With hybrid DFT (HSE06), we obtain for Hg3Ge3Si5O17 (P1, no. 1) a calculated minimum direct energy gap of 3.21 eV.

With hybrid DFT (HSE06), we obtain for NbTe4I (C2/c) a calculated minimum direct energy gap of 0.88 eV.